First-principles data

DFT-HSE06 predicts that K1 O3 Ta1 (space group Pm3̄m) (carriers: electrons) has an electron mass in HSE06 without spin-orbit coupling, in the lightest direction of 0.46 mₑ, an electron mass in HSE06 without spin-orbit coupling, in the heaviest direction of 0.46 mₑ, an assured density-of-states mass of the electrons in HSE06 without spin-orbit coupling of 1.68 mₑ, a complexity factor of the electrons in HSE06 without spin-orbit coupling of 7.1, an assured complexity factor of the electrons in HSE06 without spin-orbit coupling of 7.1 and a least vertical distance from the electrons' band to the next, near its edge, in HSE06 without spin-orbit coupling of 0.00 eV.